Calculated properties

(10-10)-oriented hexagonal lanthanum copper phosphide La<sub>2</sub>Cu<sub>6</sub>P<sub>3</sub> surface (P-62m), 12.4 Å film; PBEsol; computed band gap E<sub>g</sub> 0.00 eV
silicon monotelluride, ultrathin sheet; HSE06; computed largest energy gap near the Fermi level 1.190 eV; computed electronic gap between occupied and empty levels 1.190 eV
(100)-oriented tetragonal zirconium molybdenum germanide Zr<sub>2</sub>MoGe<sub>2</sub> surface (P4/mbm), 13.6 Å film; PBEsol; D(E) averaged from about 0.2 eV below to about 0.2 eV above E<sub>F</sub> 0.705 states/eV per atom
tetragonal Hg<sub>2</sub>GeSiAs<sub>4</sub> (I-4), Ag<sub>Hg</sub> defect (site 1 of 2), 1 in 8; SOGGA (remark: doubtful: it includes the strain energy of another functional's geometry); energy of substitution 0.53 eV
(100)-oriented tetragonal Rh-In-Sn compound Rh<sub>2</sub>In<sub>2</sub>Sn surface (P4/mbm), 10.6 Å film; r2SCAN; D(E) averaged from about 0.2 eV below to about 0.2 eV above E<sub>F</sub> 0.559 states/eV per atom
(100)-oriented tetragonal sodium indium gallium selenide Na<sub>2</sub>InGaSe<sub>4</sub> surface (I-4), 16.8 Å film; PBEsol; surface energy 0.41 J m⁻²
tetragonal Hf-Zr-Pd-In compound HfZrPd<sub>12</sub>In<sub>2</sub> (I4/mmm); MS-PBEl; D(E) averaged from about 0.4 eV below to about 0.4 eV above E<sub>F</sub> 0.469 states/eV per atom
(001)-oriented orthorhombic antimony(III) oxide surface (Pccn), 10.8 Å film; r2SCAN+D3(BJ) (remark: doubtful: it includes the strain energy of another functional's geometry); surface energy 0.98 J m⁻²
tetragonal cesium palladium hydride Cs<sub>3</sub>PdH<sub>5</sub> (P4/mbm), neutral V<sub>H</sub> defect (6-fold site), 36-atom cell; mBEEF; net spin magnetisation per cell 1 μ_B; maximum atom-resolved spin moment 0.027 μ_B
monoclinic calcium magnesium molybdenum oxide CaMg<sub>3</sub>Mo<sub>4</sub>O<sub>16</sub> (C2); HSE06+BSE; E<sub>b</sub> (lowest direct exciton) 0.968 eV; optical gap (lowest bright exciton) 3.152 eV; n at 589 nm including e–h interaction 2.370
(001)-oriented orthorhombic Mg-Y-Pd compound Mg<sub>2</sub>YPd surface (Cmcm), 16.5 Å film; PET-OMat-S (machine-learned potential); surface energy 0.88 J m⁻²
rhombohedral barium strontium telluride BaSrTe<sub>2</sub> (R3m), Sb<sub>Te</sub> defect (site 2 of 2), 1 in 14; r2SCAN+D4; net spin magnetisation per cell 1 μ_B; maximum atom-resolved spin moment 0.535 μ_B
monoclinic In<sub>2</sub>Ga<sub>2</sub>S<sub>5</sub>Se (C2), neutral V<sub>S</sub> defect (site 1 of 3), 30-atom cell, from the pure elements; HSE06 (remark: doubtful: it includes the strain energy of another functional's geometry); formation energy E<sub>f</sub> 1.36 eV
tetragonal Zr-Mo-Rh compound Zr<sub>2</sub>MoRh (P4/mmm), W<sub>Mo</sub> defect, 1 in 8; r2SCAN; D(E) averaged from about 0.4 eV below to about 0.4 eV above E<sub>F</sub> 0.766 states/eV per atom
zirconium tantalum silicide ZrTaSi, (001)-cut slab, about 7 Å thick (on the ordered crystal's own axes), with Hf for the outermost Zr; PBEsol; vacuum work function 3.44 eV
UO<sub>2</sub>Br, ultrathin sheet; optB86b-vdW+U+SOC; ionisation energy 7.40 eV